Calculated properties

compound & symmetry & system & theory & remark & result \\
\hline
tetragonal anhydrous magnesium sulfate (100) & #141 & thickness t = 9.9 Å & HSE06 hybrid DFT & - & avg. NN distance rNN 1.585 Å; z_max − z_min of the slab's atomic positions 8.975 Å; shortest nearest-neighbor distance 1.449 Å \\
rhombohedral Pt2NiCu5 (11-20) & #160 & thickness t = 3.9 Å & r2SCAN meta-GGA & - & avg. NN distance rNN 2.447 Å; z_max − z_min of the slab's atomic positions 2.611 Å; shortest nearest-neighbor distance 2.259 Å \\
VMo3 & Immm & (010) surface, 6.5 Å film & r2SCAN meta-GGA & - & avg. NN distance rNN 2.632 Å; z_max − z_min of the slab's atomic positions 4.316 Å; shortest nearest-neighbor distance 2.578 Å \\
TiSn2S2Se4 & C2/m & sheet, 1 layer & HSE06+D3 & - & avg. NN distance rNN 2.570 Å; out-of-plane distance between the outermost atoms 3.124 Å; unit cell dimension a 3.669 Å; lattice parameter b 19.26 Å \\
FePt8 & - & (100)-oriented film, approximately 8 Å thick, {110} in cubic notation, with silver replacing the outermost platinum & DFT (PBEsol) & - & avg. NN distance rNN 2.681 Å; out-of-plane distance between the outermost atoms 7.068 Å; substituent–host nearest-neighbor distance in the film 2.768 Å \\
hexagonal MnNiSn (11-20) & #194 & thickness t = 8.6 Å & r2SCAN meta-GGA & - & avg. NN distance rNN 2.586 Å; z_max − z_min of the slab's atomic positions 7.277 Å; shortest nearest-neighbor distance 2.504 Å \\
BaPtGa3 & - & (100)-oriented film, ~11 Å thick, outermost Ga replaced by Al & DFT (PBEsol) & - & avg. NN distance rNN 2.677 Å; out-of-plane distance between the outermost atoms 9.271 Å; substituent–host nearest-neighbor distance in the film 2.460 Å \\
rhombohedral KPrS2 (11-20) & #166 & thickness t = 4.1 Å & DFT (PBEsol) & - & avg. NN distance rNN 2.742 Å; z_max − z_min of the slab's atomic positions 2.200 Å; shortest nearest-neighbor distance 2.624 Å \\
orthorhombic CaLa2Ni2 (100) & #65 & thickness t = 6.2 Å & r2SCAN meta-GGA & - & avg. NN distance rNN 2.789 Å; z_max − z_min of the slab's atomic positions 5.218 Å; shortest nearest-neighbor distance 2.547 Å \\
orthorhombic Hf3SiN (110) & #63 & thickness t = 9.6 Å & r2SCAN meta-GGA & - & avg. NN distance rNN 2.269 Å; z_max − z_min of the slab's atomic positions 8.478 Å; shortest nearest-neighbor distance 2.080 Å \\
AuAg2In & I4/mmm & (100) surface, 8.2 Å film & r2SCAN meta-GGA & - & avg. NN distance rNN 2.889 Å; z_max − z_min of the slab's atomic positions 6.665 Å; shortest nearest-neighbor distance 2.825 Å \\
Rb2HgGeSe4 & - & (001) film, about 14 Å thick (on the ordered crystal's own axes), with Te for the outermost Se & DFT (PBEsol) & doubtful: the cells may differ in a second way, such as a distortion that only some of them made, so their differences needn't come from the stated change & avg. NN distance rNN 2.739 Å; out-of-plane distance between the outermost atoms 13.95 Å; substituent–host nearest-neighbor distance in the film 2.638 Å \\
rhombohedral Au2SnSb2 (0001) & #166 & thickness t = 8.0 Å & r2SCAN meta-GGA & - & avg. NN distance rNN 2.731 Å; z_max − z_min of the slab's atomic positions 5.777 Å; shortest nearest-neighbor distance 2.681 Å \\
hexagonal Sr2CaAg6 (10-10) & #191 & thickness t = 14.1 Å & r2SCAN meta-GGA & - & avg. NN distance rNN 2.916 Å; z_max − z_min of the slab's atomic positions 11.82 Å; shortest nearest-neighbor distance 2.712 Å \\
hexagonal Y2AsSb (11-20) & #194 & thickness t = 4.2 Å & r2SCAN meta-GGA & - & avg. NN distance rNN 2.826 Å; z_max − z_min of the slab's atomic positions 2.829 Å; shortest nearest-neighbor distance 2.766 Å \\
trigonal RuCo3 (10-10) & #164 & thickness t = 8.9 Å & r2SCAN meta-GGA & - & avg. NN distance rNN 2.440 Å; z_max − z_min of the slab's atomic positions 7.659 Å; shortest nearest-neighbor distance 2.384 Å \\
tetragonal CsO2 & I4/mmm & (001) surface, 10.7 Å film & r2SCAN meta-GGA & - & avg. NN distance rNN 1.877 Å; z_max − z_min of the slab's atomic positions 8.537 Å; shortest nearest-neighbor distance 1.344 Å \\
tetragonal SrScIn (100) & #129 & thickness t = 12.3 Å & r2SCAN meta-GGA & - & avg. NN distance rNN 3.063 Å; z_max − z_min of the slab's atomic positions 9.856 Å; shortest nearest-neighbor distance 2.855 Å \\
Ru3GeSi2 & P4/mmm & (110) surface, 8.3 Å film & r2SCAN meta-GGA & - & avg. NN distance rNN 2.488 Å; z_max − z_min of the slab's atomic positions 6.780 Å; shortest nearest-neighbor distance 2.430 Å \\
SrThBr6 & Pmma & sheet, 2 layers & r2SCAN+D3(BJ) & - & avg. NN distance rNN 3.043 Å; out-of-plane distance between the outermost atoms 21.53 Å; mean interlayer d-spacing 11.91 Å \\
La4GaSb & C2/c & (100) surface, 12.3 Å film & r2SCAN meta-GGA & - & avg. NN distance rNN 3.148 Å; z_max − z_min of the slab's atomic positions 11.09 Å; shortest nearest-neighbor distance 3.004 Å \\
CaNbO3 & Pnma & (001) surface, 5.5 Å film & r2SCAN meta-GGA & - & avg. NN distance rNN 2.015 Å; z_max − z_min of the slab's atomic positions 4.519 Å; shortest nearest-neighbor distance 1.837 Å \\
orthorhombic ytterbium(III) fluoride (010) & #62 & thickness t = 6.8 Å & DFT (PBEsol) & - & avg. NN distance rNN 2.186 Å; z_max − z_min of the slab's atomic positions 5.827 Å; shortest nearest-neighbor distance 2.159 Å \\
tetragonal Sc4ZrPd5 (110) & #123 & thickness t = 6.8 Å & r2SCAN meta-GGA & - & avg. NN distance rNN 2.758 Å; z_max − z_min of the slab's atomic positions 4.786 Å; shortest nearest-neighbor distance 2.664 Å \\